Task: estimate the r²SCAN result for YNbO2(SeO3)2 in P21/c.
Answer: r2SCAN BTE mean free path Λ50 at 50% thermal conductivity accumulation at 300 K 5.5 nm, r2SCAN-BTE orientationally averaged lattice thermal conductivity at 300 K in the isotopically pure limit 0.91 W/(m·K), fractional four-phonon contribution to the inverse lifetime of heat-carrying phonons at 300 K from Boltzmann transport theory at the r2SCAN level 33.7 % and largest eigenvalue of κ_lat (r2SCAN, phonon BTE, T = 300 K) 1.18 W/(m·K)

Q: What does r²SCAN give for Cd1 Cu2 In2 Se5 in Cm?
A: The r2SCAN BTE mean free path Λ50 at 50% thermal conductivity accumulation at 300 K is 182.2 nm and the fractional four-phonon contribution to the inverse lifetime of heat-carrying phonons at 300 K from Boltzmann transport theory at the r2SCAN level is 21.1 %.

Q: What does r²SCAN give for Ca3Nb2O8 in I41/a?
A: The r2SCAN BTE mean free path Λ50 at 50% thermal conductivity accumulation at 300 K is 13.1 nm and the fractional four-phonon contribution to the inverse lifetime of heat-carrying phonons at 300 K from Boltzmann transport theory at the r2SCAN level is 8.1 %.

Task: estimate the r²SCAN result for O6 Pd3 Sr1 in Cmmm.
Answer: r2SCAN BTE mean free path Λ50 at 50% thermal conductivity accumulation at 300 K 155.5 nm and fractional four-phonon contribution to the inverse lifetime of heat-carrying phonons at 300 K from Boltzmann transport theory at the r2SCAN level 5.8 %

Q: What does r²SCAN give for nickel pyrovanadate in P2_1/c?
A: The r2SCAN BTE mean free path Λ50 at 50% thermal conductivity accumulation at 300 K is 71.7 nm, the fractional four-phonon contribution to the inverse lifetime of heat-carrying phonons at 300 K from Boltzmann transport theory at the r2SCAN level is 3.2 % and the fraction of bulk lattice thermal conductivity retained at a grain size of 50 nm at 300 K (r2SCAN) is 44.7 %.

Task: estimate the r²SCAN+rVV10 result for AlSe in R3m.
Answer: r2SCAN BTE mean free path Λ50 at 50% thermal conductivity accumulation at 300 K 97.5 nm and fractional four-phonon contribution to the inverse lifetime of heat-carrying phonons at 300 K from Boltzmann transport theory at the r2SCAN level 10.2 %

Q: What does r²SCAN give for Ge1 O16 Pb7 in Immm?
A: The r2SCAN BTE mean free path Λ50 at 50% thermal conductivity accumulation at 300 K is 20.7 nm and the fractional four-phonon contribution to the inverse lifetime of heat-carrying phonons at 300 K from Boltzmann transport theory at the r2SCAN level is 12.0 %.

Q: What does r²SCAN give for ordered Hg0.25Cd0.75O in Pmn2_1?
A: The r2SCAN BTE mean free path Λ50 at 50% thermal conductivity accumulation at 300 K is 4.4 nm and the fractional four-phonon contribution to the inverse lifetime of heat-carrying phonons at 300 K from Boltzmann transport theory at the r2SCAN level is 23.1 %.

Task: estimate the r²SCAN result for Gd1 O6 Sb1 Ti1 in P312.
Answer: r2SCAN BTE mean free path Λ50 at 50% thermal conductivity accumulation at 300 K 38.0 nm and fractional four-phonon contribution to the inverse lifetime of heat-carrying phonons at 300 K from Boltzmann transport theory at the r2SCAN level 4.2 %

Task: estimate the r²SCAN result for As1 Cu1 In2 Te2 in I-4m2.
Answer: r2SCAN BTE mean free path Λ50 at 50% thermal conductivity accumulation at 300 K 118.4 nm and fractional four-phonon contribution to the inverse lifetime of heat-carrying phonons at 300 K from Boltzmann transport theory at the r2SCAN level 16.2 %

Q: What does r²SCAN+rVV10 give for As1 Cu1 In2 Se2 in I-4m2?
A: The r2SCAN BTE mean free path Λ50 at 50% thermal conductivity accumulation at 300 K is 190.4 nm, the fractional four-phonon contribution to the inverse lifetime of heat-carrying phonons at 300 K from Boltzmann transport theory at the r2SCAN level is 20.8 % and the gain in phonon thermal conductivity at 300 K on removing isotope scattering (r2SCAN with a dispersion correction) is 0.45 %.

Task: estimate the r²SCAN result for manganese thiogallate in I-4.
Answer: r2SCAN BTE mean free path Λ50 at 50% thermal conductivity accumulation at 300 K 122.9 nm and fractional four-phonon contribution to the inverse lifetime of heat-carrying phonons at 300 K from Boltzmann transport theory at the r2SCAN level 9.1 %

Task: estimate the r²SCAN result for Cr1 Fe1 O6 Te1 in P4_2nm.
Answer: r2SCAN BTE mean free path Λ50 at 50% thermal conductivity accumulation at 300 K 89.6 nm and fractional four-phonon contribution to the inverse lifetime of heat-carrying phonons at 300 K from Boltzmann transport theory at the r2SCAN level 2.8 %

Task: estimate the r²SCAN result for YMoN2 in Pnma.
Answer: r2SCAN BTE mean free path Λ50 at 50% thermal conductivity accumulation at 300 K 61.4 nm and fractional four-phonon contribution to the inverse lifetime of heat-carrying phonons at 300 K from Boltzmann transport theory at the r2SCAN level 2.0 %

Q: What does r²SCAN give for Ir1 O12 Y6 in R-3?
A: The r2SCAN BTE mean free path Λ50 at 50% thermal conductivity accumulation at 300 K is 46.3 nm and the fractional four-phonon contribution to the inverse lifetime of heat-carrying phonons at 300 K from Boltzmann transport theory at the r2SCAN level is 7.2 %.

Q: What does r²SCAN give for Ba3 Li1 O21 Ta3 Ti5 in Cmc2_1?
A: The r2SCAN BTE mean free path Λ50 at 50% thermal conductivity accumulation at 300 K is 32.3 nm and the fractional four-phonon contribution to the inverse lifetime of heat-carrying phonons at 300 K from Boltzmann transport theory at the r2SCAN level is 9.7 %.

Q: What does r²SCAN give for Mn5 O8 in C2/m?
A: The r2SCAN BTE mean free path Λ50 at 50% thermal conductivity accumulation at 300 K is 46.2 nm, the fractional four-phonon contribution to the inverse lifetime of heat-carrying phonons at 300 K from Boltzmann transport theory at the r2SCAN level is 5.7 % and the relative increase in r²SCAN κ_lat at T = 300 K on removing phonon-isotope scattering is 0.08 %.

Q: What does r²SCAN+rVV10 give for CuTh4Se3 in I4/mmm?
A: The r2SCAN BTE mean free path Λ50 at 50% thermal conductivity accumulation at 300 K is 94.2 nm and the fractional four-phonon contribution to the inverse lifetime of heat-carrying phonons at 300 K from Boltzmann transport theory at the r2SCAN level is 18.0 %.

Task: estimate the r²SCAN+rVV10 result for Bi2 Te1 in P-3m1.
Answer: r2SCAN BTE mean free path Λ50 at 50% thermal conductivity accumulation at 300 K 17.9 nm and fractional four-phonon contribution to the inverse lifetime of heat-carrying phonons at 300 K from Boltzmann transport theory at the r2SCAN level 18.8 %

Task: estimate the r²SCAN result for ordered Hf0.875Zr0.125O2 in P-1.
Answer: r2SCAN BTE mean free path Λ50 at 50% thermal conductivity accumulation at 300 K 54.7 nm and fractional four-phonon contribution to the inverse lifetime of heat-carrying phonons at 300 K from Boltzmann transport theory at the r2SCAN level 3.0 %

Task: estimate the r²SCAN result for Ga2 O9 Y4 in P2_1/c.
Answer: r2SCAN BTE mean free path Λ50 at 50% thermal conductivity accumulation at 300 K 37.4 nm and fractional four-phonon contribution to the inverse lifetime of heat-carrying phonons at 300 K from Boltzmann transport theory at the r2SCAN level 16.3 %

Task: estimate the r²SCAN result for Ir2 O6 Y1 in P-31m.
Answer: r2SCAN BTE mean free path Λ50 at 50% thermal conductivity accumulation at 300 K 33.0 nm and fractional four-phonon contribution to the inverse lifetime of heat-carrying phonons at 300 K from Boltzmann transport theory at the r2SCAN level 3.3 %

Task: estimate the r²SCAN result for Ra2Ge in Fm-3m.
Answer: r2SCAN BTE mean free path Λ50 at 50% thermal conductivity accumulation at 300 K 35.2 nm and fractional four-phonon contribution to the inverse lifetime of heat-carrying phonons at 300 K from Boltzmann transport theory at the r2SCAN level 11.1 %

Task: estimate the r²SCAN result for neodymium gallium borate in R32.
Answer: r2SCAN BTE mean free path Λ50 at 50% thermal conductivity accumulation at 300 K 11.2 nm and fractional four-phonon contribution to the inverse lifetime of heat-carrying phonons at 300 K from Boltzmann transport theory at the r2SCAN level 21.0 %